Relaxed structures from a DFT study of Si on Y's site next to Zr on Y's site in Y2O3 (Ia-3); on the Y site with 6 O at 2.25 to 2.33 Å

They can include metastable forms, forms that only their symmetry keeps from distorting, and reference structures, such as a clean host or a free molecule. Many lattices were held, and may come from another functional. Learned potentials proposed many of the starting structures, and made any amorphous part.

A supercell with the defect (192 O, 1 Si, 126 Y and 1 Zr atoms), relaxed in r2SCAN:
320
Lattice="10.6089 10.6089 10.6089 10.6089 -10.6089 -10.6089 -10.6089 10.6089 -10.6089" pbc="T T T"
O 1.376 -1.043 -19.72
Y -0.007 2.646 -18.221
O 1.381 1.045 -17.41
O 3.815 -1.377 -16.954
O 1.493 3.925 -16.95
Y 2.656 2.307 -15.915
Y -2.656 2.99 -15.912
O 1.503 -1.381 -14.873
O 3.816 3.926 -14.867
O 4.262 -3.806 -14.533
O 6.368 -1.496 -14.535
O 1.046 1.49 -14.54
O -1.042 3.808 -14.537
O 6.677 -6.348 -14.419
O 3.932 1.044 -14.416
O -3.913 4.282 -14.431
O 6.693 4.253 -14.424
O 1.379 6.346 -14.42
Y 5.311 2.65 -13.6
Y 2.311 -0.003 -13.263
Y 7.637 -0.008 -13.27
Y -2.3 5.312 -13.266
Y 3 5.305 -13.266
Y 5.311 -2.654 -12.916
Y 0.005 2.649 -12.923
Y -5.306 7.962 -12.918
Y 5.308 7.956 -12.915
O 6.681 -4.27 -12.105
O 3.93 -1.042 -12.1
O 1.378 4.26 -12.103
O -3.927 6.346 -12.108
O 6.673 6.338 -12.091
O 6.359 1.49 -11.99
O 4.263 3.813 -11.979
O -1.03 6.802 -11.991
O 1.051 9.103 -11.978
O 9.116 -6.68 -11.651
O 6.804 -1.373 -11.655
O 1.491 1.375 -11.655
O 9.121 3.914 -11.656
O 3.807 6.691 -11.661
O -3.813 9.238 -11.658
O -1.48 3.934 -11.648
O 6.794 9.232 -11.644
Y 7.954 -2.998 -10.611
Y 2.658 -2.311 -10.607
Y 0.009 -0.006 -10.608
Y 5.307 0.005 -10.612
Y 7.954 2.314 -10.607
Y 2.643 3.005 -10.612
Y -5.309 5.317 -10.598
Y 0.002 5.308 -10.62
Y 5.27 5.321 -10.587
Y -2.654 7.614 -10.617
Y 7.954 7.611 -10.604
Y -7.96 8.306 -10.608
Y 2.665 8.301 -10.604
Y -0.002 10.605 -10.61
Y 5.305 10.608 -10.595
Y 10.603 10.611 -10.602
O 6.787 -6.696 -9.553
O 9.118 -1.377 -9.573
O 3.799 1.376 -9.572
O -3.81 3.941 -9.563
O 6.767 3.938 -9.562
O -1.497 9.23 -9.577
O 9.105 9.23 -9.559
O 1.594 6.615 -9.536
O 9.548 -9.124 -9.221
O 11.645 -6.798 -9.219
O 6.343 -3.817 -9.232
O 4.265 -1.489 -9.23
O -1.013 1.502 -9.229
O 9.568 1.489 -9.242
O 11.648 3.81 -9.232
O 1.067 3.879 -9.189
O -1.377 6.346 -9.151
O -4.255 6.806 -9.232
O 6.345 6.814 -9.223
O -6.346 9.117 -9.234
O 4.253 9.116 -9.186
O 9.23 -4.265 -9.112
O 1.376 -1.048 -9.109
O 11.984 -1.042 -9.127
O 6.672 1.06 -9.109
O 3.831 4.257 -9.128
O 9.221 6.34 -9.111
O 1.38 9.549 -9.118
O -3.92 11.659 -9.115
O 6.669 11.653 -9.11
Y 10.605 -2.651 -8.304
Y 5.268 2.666 -8.311
Y 0.009 7.928 -8.305
Y 10.604 7.955 -8.304
Y 7.609 -5.31 -7.958
Y 12.915 -5.307 -7.956
Y 2.996 -0.003 -7.957
Y 8.301 0.007 -7.964
Y -2.978 5.306 -7.953
Y 7.589 5.311 -7.951
Y 12.911 5.306 -7.956
Y -7.608 10.61 -7.956
Y -2.305 10.6 -7.966
Zr 2.256 5.326 -7.937
Y 2.985 10.577 -7.937
Y 8.265 10.595 -7.942
Y 5.307 -2.649 -7.614
Y 0.005 2.651 -7.616
Y 10.599 2.652 -7.614
Y 5.247 7.892 -7.604
Y -5.302 7.957 -7.614
Y 0.008 13.255 -7.609
O 3.95 6.099 -7.125
O 0.917 6.517 -6.92
O 9.222 -6.355 -6.795
O 6.684 -1.039 -6.8
O 1.382 1.048 -6.792
O 11.978 1.045 -6.795
O -1.376 4.222 -6.807
O 9.211 4.268 -6.802
O -3.923 9.571 -6.803
O 6.612 9.55 -6.778
O 1.395 11.64 -6.8
O 11.649 -3.809 -6.684
O 9.567 -1.486 -6.686
O 4.264 1.492 -6.684
O 6.304 3.824 -6.689
O 11.644 6.799 -6.681
O -1.032 9.082 -6.705
O 9.549 9.113 -6.689
O -6.34 12.106 -6.682
O -4.254 14.413 -6.687
O 6.333 14.409 -6.674
O 4.256 12.014 -6.648
O 1.609 3.944 -6.455
O 6.803 -3.924 -6.354
O -3.813 6.687 -6.358
O 3.811 -1.373 -6.345
O 14.419 -1.378 -6.333
O 9.103 1.389 -6.348
O 12.095 3.923 -6.348
O 6.731 6.675 -6.322
O -1.458 11.95 -6.329
O 9.105 11.976 -6.344
O 1.496 14.53 -6.343
O 3.687 9.015 -6.215
Y 5.174 5.302 -5.399
Y 5.303 -5.292 -5.304
Y 10.608 -5.306 -5.309
Y 13.261 -2.998 -5.303
Y 7.958 -2.304 -5.308
Y 0.002 0 -5.3
Y 5.31 0.005 -5.304
Y 10.601 0.01 -5.302
Y 2.664 2.3 -5.31
Y 13.259 2.309 -5.3
Y -2.648 2.991 -5.31
Y 7.926 3.019 -5.311
Y -5.299 5.309 -5.303
Y 0.043 5.315 -5.304
Y 10.605 5.299 -5.303
Y 13.263 7.61 -5.306
Y -2.645 8.294 -5.311
Y 7.959 8.287 -5.312
Y -5.299 10.609 -5.304
Y 0.029 10.555 -5.347
Y 10.613 10.602 -5.31
Y 2.667 12.924 -5.287
Y -2.642 13.592 -5.306
Y -5.298 15.908 -5.305
Y 5.302 10.589 -5.171
Si 3.296 8.565 -4.62
O 1.651 8.97 -4.423
O 9.119 -3.922 -4.265
O 1.493 -1.376 -4.259
O 12.1 -1.374 -4.259
O 6.792 1.397 -4.258
O 14.42 3.928 -4.261
O 3.775 3.955 -4.257
O -1.522 6.67 -4.298
O 9.12 6.679 -4.274
O -3.802 11.982 -4.259
O 3.811 14.574 -4.266
O 3.912 7.016 -4.226
O 6.809 11.981 -4.223
O 4.258 -3.794 -3.929
O 14.874 -3.813 -3.926
O 6.349 -1.487 -3.929
O 16.958 -1.496 -3.923
O 1.052 1.504 -3.934
O 11.65 1.498 -3.921
O -1.06 3.773 -3.938
O 9.536 3.811 -3.928
O 6.62 4.315 -3.855
O 6.464 9.096 -3.897
O 1.069 12.003 -3.936
O -1.027 14.403 -3.931
O 9.229 -1.038 -3.809
O 14.534 1.04 -3.804
O 3.927 1.06 -3.814
O 11.989 6.339 -3.813
O -1.317 9.558 -3.829
O 9.264 9.57 -3.808
O 3.943 11.797 -3.754
O 1.372 16.961 -3.814
O 1.137 6.116 -3.595
Y 10.612 -2.647 -3.002
Y 5.292 2.684 -2.997
Y 15.914 2.653 -2.995
Y 0.025 7.878 -3.007
Y 10.614 7.952 -2.999
Y 5.331 13.307 -2.958
Y 7.608 0.011 -2.654
Y -2.298 5.298 -2.67
Y 2.904 5.327 -2.687
Y 8.261 5.324 -2.673
Y 2.418 10.581 -2.655
Y 2.991 15.924 -2.651
Y 2.308 0.004 -2.649
Y 12.918 0.001 -2.648
Y 18.221 0.003 -2.648
Y 13.608 5.303 -2.65
Y 7.653 10.614 -2.629
Y -2.308 15.904 -2.645
Y 0.002 2.658 -2.31
Y 10.598 2.659 -2.311
Y 5.232 8.098 -2.344
Y 0.019 13.229 -2.322
O 3.926 -1.036 -1.495
O 14.536 -1.044 -1.472
O 9.231 1.045 -1.49
O 11.984 4.259 -1.491
O 6.636 6.391 -1.546
O -1.373 11.652 -1.496
O 9.248 11.66 -1.478
O 1.374 14.859 -1.504
O 6.343 1.509 -1.381
O 16.948 1.491 -1.368
O 4.248 3.83 -1.387
O 14.865 3.804 -1.372
O 1.394 4.223 -1.449
O -1.059 6.809 -1.374
O 9.545 6.799 -1.39
O 1.082 9.111 -1.432
O 11.658 9.108 -1.377
O 4.257 14.441 -1.365
O -1.047 17.403 -1.375
O 1.039 19.724 -1.376
O 3.94 9.643 -1.344
O 6.371 12.118 -1.347
O 9.097 3.937 -1.056
O 3.789 6.728 -1.145
O 1.494 1.366 -1.038
O 12.099 1.376 -1.042
O 14.425 6.681 -1.039
O 6.772 9.245 -1.045
O 1.514 11.977 -1.046
O 3.81 17.302 -1.043
Y 5.305 0.005 -0.002
Y 7.953 2.316 -0.002
Y 18.564 2.31 0.005
Y 2.654 2.997 0.001
Y 13.255 2.99 0.007
Y 0.004 5.305 -0.006
Y 5.284 5.331 -0.046
Y 10.597 5.306 -0.01
Y 15.915 5.295 0.003
Y 7.931 7.615 -0.022
Y 2.657 8.312 0.013
Y 0.01 10.6 -0.028
Y 7.969 12.934 0.018
Y 2.652 13.6 0.001
Y -0.003 15.905 -0.003
Y 5.333 10.63 0.062
O 3.818 1.377 1.048
O 6.781 3.941 1.018
O 1.501 6.681 1.04
O 12.099 6.679 1.038
O 9.104 9.232 1.031
O 1.489 17.291 1.039
O 14.391 1.355 1.077
O 3.816 11.999 1.071
O 9.568 1.492 1.383
O 11.644 3.812 1.378
O 6.334 6.801 1.365
O 4.263 9.115 1.417
O 14.535 4.243 1.506
O 3.925 4.28 1.48
O 9.219 6.347 1.483
O 6.708 11.687 1.536
O 3.922 14.881 1.498
Y 15.902 2.63 2.335
Y 5.303 2.663 2.297
Y 10.601 7.95 2.301
Y 5.302 13.281 2.325
Y 7.604 5.301 2.638
Y 12.915 5.304 2.651
Y 2.992 10.61 2.662
Y 8.312 10.606 2.661
Y 5.305 7.952 3.007
O 9.229 4.247 3.804
O 3.927 6.342 3.818
O 14.534 6.354 3.805
O 6.689 9.564 3.813
O 3.924 16.958 3.809
O 11.646 6.793 3.922
O 9.571 9.108 3.928
O 4.26 12.105 3.938
O 6.346 14.436 3.929
O 6.804 6.675 4.259
O 9.126 11.976 4.261
Y 10.605 5.304 5.303
Y 13.257 7.616 5.302
Y 7.958 8.297 5.307
Y 5.306 10.609 5.307
O 9.11 6.675 6.353
O 6.796 11.983 6.352
O 9.23 9.565 6.8
Y 10.607 7.957 7.616
O 9.231 11.655 9.118

A supercell with the defect (192 O, 1 Si and 127 Y atoms, charge +1), relaxed in r2SCAN:
320
Lattice="10.6089 10.6089 10.6089 10.6089 -10.6089 -10.6089 -10.6089 10.6089 -10.6089" pbc="T T T"
O 1.376 -1.051 -19.722
Y -0.004 2.651 -18.218
O 1.372 1.039 -17.406
O 3.817 -1.38 -16.952
O 1.488 3.92 -16.95
Y 2.655 2.304 -15.911
Y -2.666 2.987 -15.909
Y -0.004 5.301 -15.91
O 1.487 -1.38 -14.872
O 3.811 3.924 -14.871
O 4.263 -3.803 -14.541
O 6.381 -1.49 -14.53
O 1.042 1.491 -14.534
O -1.058 3.802 -14.534
O 6.68 -6.352 -14.427
O 3.932 1.039 -14.418
O -3.943 4.242 -14.397
O 6.67 4.264 -14.419
O 1.377 6.345 -14.419
Y 5.31 2.65 -13.602
Y 2.309 0 -13.261
Y 7.635 0 -13.261
Y -2.309 5.304 -13.259
Y 2.997 5.301 -13.263
Y 5.309 -2.65 -12.92
Y -0.002 2.651 -12.917
Y -5.307 7.957 -12.92
Y 5.304 7.957 -12.916
O 6.67 -4.264 -12.103
O 3.932 -1.039 -12.104
O 1.376 4.259 -12.102
O -3.928 6.35 -12.102
O 6.68 6.352 -12.095
O 6.381 1.489 -11.993
O 4.263 3.803 -11.981
O -1.043 6.796 -11.986
O 1.042 9.114 -11.99
O 6.812 -1.374 -11.656
O 1.487 1.38 -11.65
O 9.13 3.915 -11.667
O 3.812 6.678 -11.652
O -3.811 9.23 -11.652
O 6.802 9.231 -11.651
O 9.119 -6.69 -11.647
O -1.496 3.925 -11.648
Y 10.608 -10.609 -10.607
Y 7.955 -3.002 -10.613
Y 2.655 -2.304 -10.612
Y -0.002 0.002 -10.61
Y 5.315 0.002 -10.612
Y 7.989 2.305 -10.615
Y 2.65 2.998 -10.605
Y -5.294 5.323 -10.606
Y 0.002 5.307 -10.606
Y 5.307 5.3 -10.611
Y -2.645 7.617 -10.607
Y 7.963 7.607 -10.612
Y -7.96 8.299 -10.609
Y 2.652 8.297 -10.614
Y -5.304 10.607 -10.606
O 6.793 -6.688 -9.556
O 9.119 -1.369 -9.576
O 3.817 1.38 -9.571
O -3.816 3.926 -9.56
O 6.81 3.922 -9.573
O 1.496 6.682 -9.553
O -1.487 9.23 -9.558
O 9.112 9.227 -9.562
O 9.607 1.476 -9.254
O 11.681 3.76 -9.269
O 9.559 -9.123 -9.221
O 11.647 -6.804 -9.235
O 6.35 -3.811 -9.23
O 4.265 -1.49 -9.232
O -1.058 1.501 -9.23
O 1.044 3.816 -9.223
O -4.257 6.801 -9.229
O 6.35 6.798 -9.225
O -6.347 9.113 -9.229
O 4.266 9.11 -9.229
O 9.234 -4.257 -9.115
O 1.371 -1.039 -9.116
O 11.989 -1.02 -9.077
O 6.697 1.046 -9.12
O 3.929 4.274 -9.1
O 9.24 6.327 -9.13
O -1.372 6.353 -9.108
O 1.385 9.564 -9.127
O 6.679 11.648 -9.108
O -3.923 11.651 -9.112
Y 10.609 -2.654 -8.294
Y 5.312 2.649 -8.307
Y 10.607 7.948 -8.308
Y 0.01 7.969 -8.293
Y 7.612 -5.306 -7.955
Y 2.996 0.002 -7.958
Y 8.31 0.002 -7.963
Y -2.989 5.311 -7.951
Y 7.62 5.297 -7.963
Y 12.916 5.296 -7.967
Y -7.613 10.607 -7.955
Y -2.299 10.606 -7.951
Y 2.994 10.611 -7.974
Y 8.295 10.608 -7.955
Y 12.921 -5.315 -7.943
Y 2.307 5.313 -7.946
Y 5.306 -2.651 -7.612
Y 10.619 2.64 -7.621
Y -0.002 2.661 -7.606
Y 5.304 7.948 -7.621
Y -5.297 7.96 -7.606
Y 0 13.262 -7.62
O 9.22 -6.356 -6.789
O 6.686 -1.042 -6.801
O 11.994 1.045 -6.786
O 1.377 1.051 -6.8
O -1.369 4.282 -6.784
O 9.237 4.255 -6.805
O 3.91 6.376 -6.755
O -3.912 9.563 -6.794
O 6.648 9.577 -6.777
O 1.38 11.629 -6.836
O 11.647 -3.814 -6.674
O 9.564 -1.496 -6.684
O 4.262 1.496 -6.685
O 6.352 3.809 -6.685
O 11.653 6.793 -6.691
O -1.001 9.133 -6.659
O 9.551 9.108 -6.683
O -6.344 12.099 -6.681
O -4.259 14.421 -6.684
O 6.347 14.418 -6.674
O 1.072 6.849 -6.645
O 4.265 12.091 -6.631
O 14.424 -1.381 -6.359
O 9.122 1.379 -6.356
O 12.105 3.927 -6.36
O 6.793 6.683 -6.353
O 1.509 14.552 -6.381
O 6.794 -3.933 -6.341
O 3.808 -1.38 -6.347
O 1.492 3.945 -6.336
O -3.799 6.687 -6.341
O 3.77 9.238 -6.335
O -1.49 11.978 -6.338
O 9.099 11.98 -6.333
Y 13.261 -2.998 -5.304
Y 7.955 -2.308 -5.305
Y 0 0 -5.307
Y 5.304 0.002 -5.307
Y 10.61 -0.001 -5.302
Y 2.649 2.31 -5.305
Y 13.261 2.312 -5.3
Y -2.646 3.002 -5.301
Y 7.964 2.992 -5.306
Y -5.302 5.309 -5.302
Y 0.003 5.336 -5.289
Y 5.315 5.287 -5.307
Y 10.611 5.302 -5.308
Y 2.706 7.628 -5.276
Y 13.259 7.611 -5.308
Y -2.62 8.304 -5.298
Y 7.955 8.296 -5.303
Y -5.294 10.607 -5.302
Y 5.277 10.572 -5.308
Y 10.607 10.607 -5.304
Y 0.008 10.698 -5.268
Y 2.595 12.945 -5.325
Y -2.654 13.611 -5.3
Y -0.003 15.908 -5.302
Y 5.302 15.908 -5.307
O 9.111 -3.93 -4.26
O 1.493 -1.383 -4.261
O 12.104 -1.378 -4.264
O 6.798 1.379 -4.262
O 3.802 3.936 -4.258
O 14.42 3.931 -4.262
O 9.113 6.684 -4.265
O -3.797 11.983 -4.258
O 6.705 11.978 -4.253
O -1.479 6.694 -4.246
O 0.84 12.383 -4.196
O 3.814 14.493 -4.247
O 4.255 -3.834 -3.923
O 14.869 -3.811 -3.926
O 6.341 -1.496 -3.928
O 16.956 -1.494 -3.928
O 1.042 1.491 -3.928
O 11.651 1.495 -3.924
O -1.029 3.823 -3.927
O 9.566 3.814 -3.927
O 4.279 6.788 -3.932
O 6.327 9.11 -3.924
O -1.086 14.459 -3.909
O 9.229 -1.044 -3.812
O 3.926 1.047 -3.811
O 14.536 1.042 -3.813
O 6.681 4.259 -3.812
O 11.985 6.35 -3.812
O 1.399 6.46 -3.801
O -1.312 9.572 -3.803
O 9.211 9.57 -3.807
O 1.377 16.94 -3.798
O 1.819 9.604 -3.713
O 3.705 11.525 -3.617
Y 10.609 -2.653 -2.998
Y 5.302 2.652 -2.993
Y 15.913 2.652 -2.997
Y 10.607 7.959 -2.996
Y 5.286 13.273 -2.979
Y 0.015 7.989 -2.897
Y 2.307 0 -2.652
Y 7.611 0 -2.652
Y 12.917 0 -2.652
Y 18.224 0 -2.652
Y -2.312 5.303 -2.655
Y 8.3 5.305 -2.655
Y 13.606 5.308 -2.651
Si 2.662 10.609 -2.652
Y 7.589 10.609 -2.652
Y 2.993 15.906 -2.655
Y 2.993 5.312 -2.65
Y -2.312 15.915 -2.65
Y 0.016 13.229 -2.408
Y -0.001 2.651 -2.307
Y 10.609 2.653 -2.307
Y 5.286 7.945 -2.325
O 3.704 9.692 -1.688
O 1.819 11.614 -1.592
O 3.925 -1.048 -1.494
O 14.535 -1.043 -1.491
O 9.229 1.044 -1.493
O 1.376 4.279 -1.507
O 11.986 4.264 -1.495
O 6.666 6.367 -1.516
O -1.312 11.646 -1.501
O 9.212 11.648 -1.498
O 1.4 14.758 -1.504
O 6.341 1.496 -1.376
O 16.957 1.494 -1.376
O 4.255 3.834 -1.382
O 14.869 3.811 -1.378
O -1.086 6.759 -1.395
O 9.551 6.808 -1.379
O 11.651 9.119 -1.379
O 6.327 12.108 -1.381
O 4.279 14.429 -1.372
O -1.029 17.395 -1.377
O 1.042 19.727 -1.377
O 3.814 6.725 -1.057
O 0.841 8.836 -1.109
O 6.705 9.241 -1.052
O 1.493 1.383 -1.043
O 12.104 1.377 -1.04
O 9.111 3.93 -1.045
O 14.42 6.685 -1.043
O 3.802 17.282 -1.047
Y 10.61 0.001 -0.002
Y 15.917 0 -0.003
Y 7.955 2.308 0
Y 18.565 2.307 0.003
Y 2.651 2.999 0
Y 13.261 2.998 -0.001
Y -0.003 5.309 -0.002
Y 5.302 5.31 0.002
Y 10.605 5.308 -0.004
Y 15.912 5.303 0
Y 7.943 7.622 -0.004
Y 2.595 8.273 0.02
Y 0.008 10.52 -0.036
Y 5.277 10.646 0.003
Y 7.955 12.922 -0.002
Y 2.706 13.59 -0.029
Y 0.003 15.882 -0.016
O 3.808 1.38 1.042
O 6.793 3.933 1.036
O 12.097 6.689 1.037
O 9.099 9.238 1.028
O 3.77 11.98 1.03
O 1.492 17.273 1.032
O 14.424 1.381 1.054
O 1.509 6.665 1.077
O 4.265 9.127 1.326
O 9.564 1.495 1.379
O 11.647 3.814 1.37
O 6.347 6.801 1.369
O 3.929 4.265 1.489
O 14.538 4.256 1.498
O 9.22 6.356 1.485
O 6.648 11.641 1.472
O 3.91 14.842 1.45
Y 15.913 2.648 2.321
Y 5.306 2.651 2.308
Y 10.605 7.958 2.305
Y 5.304 13.27 2.316
Y 12.921 5.315 2.638
Y 7.612 5.306 2.651
Y 2.994 10.607 2.669
Y 8.295 10.61 2.651
Y 5.304 7.961 2.984
O 9.233 4.257 3.811
O 14.538 6.345 3.815
O 3.929 6.353 3.806
O 6.678 9.57 3.803
O 3.929 16.944 3.795
O 11.647 6.804 3.93
O 9.559 9.123 3.916
O 4.266 12.108 3.924
O 6.35 14.421 3.92
O 6.793 6.688 4.252
O 9.112 11.991 4.257
Y 5.304 5.306 5.304
Y 13.26 7.61 5.304
Y 7.956 8.302 5.301
Y 5.308 10.609 5.307
O 9.119 6.69 6.342
O 6.802 11.987 6.346
O 9.233 9.568 6.795
Y 10.608 7.958 7.612
O 9.233 11.65 9.118
